{"compound": "neutral Li atom interacting with a neutral Ti atom in vacuum", "system": "lowest electronic state found, head-on collision, by centre-of-mass energy", "method": "scalar-relativistic Hartree-Fock", "remark": "not checked against measurements", "minimum interatomic separation R_min in a collision at 3000 eV [angstrom]": 0.1387}
{"compound": "neutral O atom interacting with a neutral Cu atom in vacuum", "system": "lowest electronic state found, head-on collision, by centre-of-mass energy", "method": "scalar-relativistic LDA", "remark": "not checked against measurements", "minimum interatomic separation R_min in a collision at 1000 eV [angstrom]": 0.3855, "minimum interatomic separation R_min in a collision at 3000 eV [angstrom]": 0.2423}
{"compound": "an isolated pair of neutral Sr and Mo atoms", "system": "lowest electronic state found, head-on collision, by centre-of-mass energy", "method": "scalar-relativistic MP2", "remark": "not checked against measurements; less sure, as one determinant describes the pair poorly", "minimum interatomic separation R_min in a collision at 1 eV [angstrom]": 2.480, "minimum interatomic separation R_min in a collision at 3 eV [angstrom]": 2.006}
{"compound": "neutral O atom interacting with a neutral Pb atom in vacuum", "system": "lowest electronic state found, head-on collision, by centre-of-mass energy", "method": "scalar-relativistic CCSD(T)", "remark": "not checked against measurements", "minimum interatomic separation R_min in a collision at 300 eV [angstrom]": 0.725, "minimum interatomic separation R_min in a collision at 1000 eV [angstrom]": 0.507}
{"compound": "an isolated pair of neutral Br and Hf atoms", "system": "lowest electronic state found, head-on collision, by centre-of-mass energy", "method": "scalar-relativistic Hartree-Fock", "remark": "not checked against measurements; lacks spin-orbit coupling, which matters here", "minimum interatomic separation R_min in a collision at 1 eV [angstrom]": 1.943, "minimum interatomic separation R_min in a collision at 3 eV [angstrom]": 1.867, "minimum interatomic separation R_min in a collision at 10 eV [angstrom]": 1.699, "minimum interatomic separation R_min in a collision at 30 eV [angstrom]": 1.470, "minimum interatomic separation R_min in a collision at 100 eV [angstrom]": 1.173}
{"compound": "neutral Mn atom interacting with a neutral Br atom in vacuum", "system": "lowest electronic state found, head-on collision, by centre-of-mass energy", "method": "scalar-relativistic MP2", "remark": "not checked against measurements", "minimum interatomic separation R_min in a collision at 10 eV [angstrom]": 1.500, "minimum interatomic separation R_min in a collision at 30 eV [angstrom]": 1.287, "minimum interatomic separation R_min in a collision at 300 eV [angstrom]": 0.795, "minimum interatomic separation R_min in a collision at 1000 eV [angstrom]": 0.560}
{"compound": "neutral Al atom interacting with a neutral Co atom in vacuum", "system": "lowest electronic state found, head-on collision, by centre-of-mass energy", "method": "scalar-relativistic MP2", "remark": "not checked against measurements", "minimum interatomic separation R_min in a collision at 100 eV [angstrom]": 0.874, "minimum interatomic separation R_min in a collision at 300 eV [angstrom]": 0.659, "minimum interatomic separation R_min in a collision at 1000 eV [angstrom]": 0.442, "minimum interatomic separation R_min in a collision at 3000 eV [angstrom]": 0.2927}
{"compound": "neutral Mg atom interacting with a neutral Al atom in vacuum", "system": "lowest electronic state found, head-on collision, by centre-of-mass energy", "method": "scalar-relativistic r2SCAN", "remark": "not checked against measurements", "minimum interatomic separation R_min in a collision at 1000 eV [angstrom]": 0.3557, "minimum interatomic separation R_min in a collision at 3000 eV [angstrom]": 0.2186}
{"compound": "neutral F atom interacting with a neutral Cr atom in vacuum", "system": "lowest electronic state found, head-on collision, by centre-of-mass energy", "method": "scalar-relativistic CCSD(T)", "remark": "not checked against measurements; less sure, as one determinant describes the pair poorly", "minimum interatomic separation R_min in a collision at 3000 eV [angstrom]": 0.2395}
{"compound": "an isolated pair of neutral Cl and Mn atoms", "system": "lowest electronic state found, head-on collision, by centre-of-mass energy", "method": "scalar-relativistic CCSD(T)", "remark": "not checked against measurements; less sure, as one determinant describes the pair poorly", "minimum interatomic separation R_min in a collision at 1 eV [angstrom]": 1.658, "minimum interatomic separation R_min in a collision at 3 eV [angstrom]": 1.575, "minimum interatomic separation R_min in a collision at 10 eV [angstrom]": 1.403}
{"compound": "neutral V atom interacting with a neutral Ir atom in vacuum", "system": "lowest electronic state found, head-on collision, by centre-of-mass energy", "method": "scalar-relativistic Hartree-Fock", "remark": "not checked against measurements; lacks spin-orbit coupling, which matters here", "minimum interatomic separation R_min in a collision at 10 eV [angstrom]": 1.544, "minimum interatomic separation R_min in a collision at 30 eV [angstrom]": 1.309, "minimum interatomic separation R_min in a collision at 100 eV [angstrom]": 1.066}
{"compound": "neutral Te atom interacting with a neutral Hg atom in vacuum", "system": "lowest electronic state found, head-on collision, by centre-of-mass energy", "method": "scalar-relativistic r2SCAN", "remark": "not checked against measurements", "minimum interatomic separation R_min in a collision at 1 eV [angstrom]": 2.183, "minimum interatomic separation R_min in a collision at 3 eV [angstrom]": 2.028, "minimum interatomic separation R_min in a collision at 10 eV [angstrom]": 1.803, "minimum interatomic separation R_min in a collision at 30 eV [angstrom]": 1.562, "minimum interatomic separation R_min in a collision at 100 eV [angstrom]": 1.284, "minimum interatomic separation R_min in a collision at 300 eV [angstrom]": 1.037}
{"compound": "neutral Zn atom interacting with a neutral Pd atom in vacuum", "system": "lowest electronic state found, head-on collision, by centre-of-mass energy", "method": "scalar-relativistic ωB97M-V", "remark": "not checked against measurements", "minimum interatomic separation R_min in a collision at 1 eV [angstrom]": 1.886, "minimum interatomic separation R_min in a collision at 3 eV [angstrom]": 1.765, "minimum interatomic separation R_min in a collision at 10 eV [angstrom]": 1.568, "minimum interatomic separation R_min in a collision at 30 eV [angstrom]": 1.349, "minimum interatomic separation R_min in a collision at 100 eV [angstrom]": 1.087, "minimum interatomic separation R_min in a collision at 300 eV [angstrom]": 0.844}
{"compound": "neutral Na atom interacting with a neutral Hf atom in vacuum", "system": "lowest electronic state found, head-on collision, by centre-of-mass energy", "method": "scalar-relativistic LDA", "remark": "not checked against measurements; lacks spin-orbit coupling, which matters here", "minimum interatomic separation R_min in a collision at 1 eV [angstrom]": 2.155, "minimum interatomic separation R_min in a collision at 3 eV [angstrom]": 1.875, "minimum interatomic separation R_min in a collision at 10 eV [angstrom]": 1.547, "minimum interatomic separation R_min in a collision at 30 eV [angstrom]": 1.270, "minimum interatomic separation R_min in a collision at 100 eV [angstrom]": 0.972}
{"compound": "an isolated pair of neutral Ar and Te atoms", "system": "lowest electronic state found, head-on collision, by centre-of-mass energy", "method": "scalar-relativistic PBE0", "remark": "not checked against measurements", "minimum interatomic separation R_min in a collision at 1000 eV [angstrom]": 0.598, "minimum interatomic separation R_min in a collision at 3000 eV [angstrom]": 0.4029}
{"compound": "neutral Y atom interacting with a neutral I atom in vacuum", "system": "lowest electronic state found, head-on collision, by centre-of-mass energy", "method": "scalar-relativistic ωB97M-V", "remark": "not checked against measurements", "minimum interatomic separation R_min in a collision at 1000 eV [angstrom]": 0.704, "minimum interatomic separation R_min in a collision at 3000 eV [angstrom]": 0.4982}
{"compound": "neutral Sr atom interacting with a neutral La atom in vacuum", "system": "lowest electronic state found, head-on collision, by centre-of-mass energy", "method": "scalar-relativistic ωB97M-V", "remark": "not checked against measurements", "minimum interatomic separation R_min in a collision at 1000 eV [angstrom]": 0.703, "minimum interatomic separation R_min in a collision at 3000 eV [angstrom]": 0.4997}
{"compound": "an isolated pair of neutral Nb and Cd atoms", "system": "lowest electronic state found, head-on collision, by centre-of-mass energy", "method": "scalar-relativistic ωB97M-V", "remark": "not checked against measurements", "minimum interatomic separation R_min in a collision at 1000 eV [angstrom]": 0.694, "minimum interatomic separation R_min in a collision at 3000 eV [angstrom]": 0.4911}
{"compound": "neutral Ne atom interacting with a neutral Fe atom in vacuum", "system": "lowest electronic state found, head-on collision, by centre-of-mass energy", "method": "scalar-relativistic ωB97M-V", "remark": "not checked against measurements", "minimum interatomic separation R_min in a collision at 1 eV [angstrom]": 1.936, "minimum interatomic separation R_min in a collision at 3 eV [angstrom]": 1.602, "minimum interatomic separation R_min in a collision at 10 eV [angstrom]": 1.327, "minimum interatomic separation R_min in a collision at 30 eV [angstrom]": 1.086, "minimum interatomic separation R_min in a collision at 100 eV [angstrom]": 0.818, "minimum interatomic separation R_min in a collision at 300 eV [angstrom]": 0.590}
{"compound": "an isolated pair of neutral Ge and Y atoms", "system": "lowest electronic state found, head-on collision, by centre-of-mass energy", "method": "scalar-relativistic MP2", "remark": "not checked against measurements", "minimum interatomic separation R_min in a collision at 3000 eV [angstrom]": 0.4328}
{"compound": "neutral K atom interacting with a neutral Pb atom in vacuum", "system": "lowest electronic state found, head-on collision, by centre-of-mass energy", "method": "scalar-relativistic ωB97M-V", "remark": "not checked against measurements; lacks spin-orbit coupling, which matters here", "minimum interatomic separation R_min in a collision at 1 eV [angstrom]": 2.364, "minimum interatomic separation R_min in a collision at 3 eV [angstrom]": 2.156, "minimum interatomic separation R_min in a collision at 10 eV [angstrom]": 1.816, "minimum interatomic separation R_min in a collision at 30 eV [angstrom]": 1.502, "minimum interatomic separation R_min in a collision at 100 eV [angstrom]": 1.168}
{"compound": "neutral Sc atom interacting with a neutral Tc atom in vacuum", "system": "lowest electronic state found, head-on collision, by centre-of-mass energy", "method": "scalar-relativistic PBE0", "remark": "not checked against measurements", "minimum interatomic separation R_min in a collision at 1 eV [angstrom]": 1.597, "minimum interatomic separation R_min in a collision at 3 eV [angstrom]": 1.528, "minimum interatomic separation R_min in a collision at 10 eV [angstrom]": 1.399, "minimum interatomic separation R_min in a collision at 30 eV [angstrom]": 1.231, "minimum interatomic separation R_min in a collision at 100 eV [angstrom]": 1.006, "minimum interatomic separation R_min in a collision at 300 eV [angstrom]": 0.800}
{"compound": "neutral Co atom interacting with a neutral Ag atom in vacuum", "system": "lowest electronic state found, head-on collision, by centre-of-mass energy", "method": "scalar-relativistic ωB97M-V", "remark": "not checked against measurements", "minimum interatomic separation R_min in a collision at 1000 eV [angstrom]": 0.607, "minimum interatomic separation R_min in a collision at 3000 eV [angstrom]": 0.4343}
{"compound": "neutral Al atom interacting with a neutral W atom in vacuum", "system": "lowest electronic state found, head-on collision, by centre-of-mass energy", "method": "scalar-relativistic CCSD(T)", "remark": "not checked against measurements; lacks spin-orbit coupling, which matters here", "minimum interatomic separation R_min in a collision at 1 eV [angstrom]": 1.942, "minimum interatomic separation R_min in a collision at 3 eV [angstrom]": 1.809, "minimum interatomic separation R_min in a collision at 10 eV [angstrom]": 1.573, "minimum interatomic separation R_min in a collision at 30 eV [angstrom]": 1.311, "minimum interatomic separation R_min in a collision at 100 eV [angstrom]": 1.034}
{"compound": "neutral Ni atom interacting with a neutral Cu atom in vacuum", "system": "lowest electronic state found, head-on collision, by centre-of-mass energy", "method": "scalar-relativistic ωB97M-V", "remark": "not checked against measurements", "minimum interatomic separation R_min in a collision at 1 eV [angstrom]": 1.705, "minimum interatomic separation R_min in a collision at 3 eV [angstrom]": 1.601, "minimum interatomic separation R_min in a collision at 10 eV [angstrom]": 1.415, "minimum interatomic separation R_min in a collision at 30 eV [angstrom]": 1.205, "minimum interatomic separation R_min in a collision at 100 eV [angstrom]": 0.964, "minimum interatomic separation R_min in a collision at 300 eV [angstrom]": 0.747}
{"compound": "neutral Be atom interacting with a neutral Cu atom in vacuum", "system": "lowest electronic state found, head-on collision, by centre-of-mass energy", "method": "scalar-relativistic LDA", "remark": "not checked against measurements", "minimum interatomic separation R_min in a collision at 1000 eV [angstrom]": 0.2943, "minimum interatomic separation R_min in a collision at 3000 eV [angstrom]": 0.1791}
{"compound": "neutral S atom interacting with a neutral Tl atom in vacuum", "system": "lowest electronic state found, head-on collision, by centre-of-mass energy", "method": "scalar-relativistic PBE0", "remark": "not checked against measurements", "minimum interatomic separation R_min in a collision at 300 eV [angstrom]": 0.848, "minimum interatomic separation R_min in a collision at 1000 eV [angstrom]": 0.609, "minimum interatomic separation R_min in a collision at 3000 eV [angstrom]": 0.4256}
{"compound": "neutral As atom interacting with a neutral Zr atom in vacuum", "system": "lowest electronic state found, head-on collision, by centre-of-mass energy", "method": "scalar-relativistic r2SCAN", "remark": "not checked against measurements; r2SCAN's free Zr atom has a configuration that isn't the lowest in CCSD(T)", "minimum interatomic separation R_min in a collision at 1 eV [angstrom]": 1.839, "minimum interatomic separation R_min in a collision at 3 eV [angstrom]": 1.768, "minimum interatomic separation R_min in a collision at 10 eV [angstrom]": 1.611, "minimum interatomic separation R_min in a collision at 30 eV [angstrom]": 1.391, "minimum interatomic separation R_min in a collision at 100 eV [angstrom]": 1.110}
{"compound": "neutral Mn atom interacting with a neutral Cu atom in vacuum", "system": "lowest electronic state found, head-on collision, by centre-of-mass energy", "method": "scalar-relativistic PBE0", "remark": "not checked against measurements", "minimum interatomic separation R_min in a collision at 1 eV [angstrom]": 1.804, "minimum interatomic separation R_min in a collision at 3 eV [angstrom]": 1.667, "minimum interatomic separation R_min in a collision at 10 eV [angstrom]": 1.446, "minimum interatomic separation R_min in a collision at 30 eV [angstrom]": 1.206, "minimum interatomic separation R_min in a collision at 100 eV [angstrom]": 0.944, "minimum interatomic separation R_min in a collision at 300 eV [angstrom]": 0.723}
{"compound": "neutral Re atom interacting with a neutral Bi atom in vacuum", "system": "lowest electronic state found, head-on collision, by centre-of-mass energy", "method": "scalar-relativistic MP2", "remark": "not checked against measurements; lacks spin-orbit coupling, which matters here", "minimum interatomic separation R_min in a collision at 1 eV [angstrom]": 2.085, "minimum interatomic separation R_min in a collision at 3 eV [angstrom]": 2.006, "minimum interatomic separation R_min in a collision at 10 eV [angstrom]": 1.821, "minimum interatomic separation R_min in a collision at 30 eV [angstrom]": 1.601, "minimum interatomic separation R_min in a collision at 100 eV [angstrom]": 1.308}
{"compound": "neutral Ne atom interacting with a neutral In atom in vacuum", "system": "lowest electronic state found, head-on collision, by centre-of-mass energy", "method": "scalar-relativistic ωB97M-V", "remark": "not checked against measurements", "minimum interatomic separation R_min in a collision at 1000 eV [angstrom]": 0.4956, "minimum interatomic separation R_min in a collision at 3000 eV [angstrom]": 0.3258}
{"compound": "isolated system of two neutral nickel atoms", "system": "lowest electronic state found, head-on collision, by centre-of-mass energy", "method": "scalar-relativistic PBE0", "remark": "not checked against measurements", "minimum interatomic separation R_min in a collision at 1000 eV [angstrom]": 0.526, "minimum interatomic separation R_min in a collision at 3000 eV [angstrom]": 0.3768}